DFT results

TlKO2 (R-3m, No. 166) by r²SCAN => change of the mean refractive index with pressure -5.03 10⁻³ per GPa, largest stress-optic coefficient 28.55 per TPa, largest acousto-optic figure of merit for longitudinal sound 19 10⁻¹⁵ s³/kg
Sb2PoTe2 (P-3m1) by HSE06 => theoretical band gap 0.3 eV
Nb2NS2 (P-3m1, No. 164) by LDA => density 5.79 g/cm³, states at Fermi level 0.34 per eV per atom
NaHSe (R-3m) by r2SCAN+rVV10 => formation energy -0.7 eV per atom [experimental value: NaHSe (II, R-3m): formation enthalpy = -27.8 kcal/mol, or -0.402 eV/atom]